compound & case & functional & remark & E_f(Mg_Ti) with respect to solid Mg and Ti [eV] & E_seg (vs. equivalent site 4.5 Å deep, negative when this site is preferred) [eV] \\
\hline
Si-terminated (021) surface of C49-TiSi₂ containing one Mg-on-Ti point defect at a depth of 4.2 Å & a<c<b cell choice & RPBE on rescaled rev-vdW-DF2 geometries & the same calculation in rev-vdW-DF2 missed its lab check on pure metals; the real surface would probably be partly covered by its own adatoms & 2.87 & 0.06 \\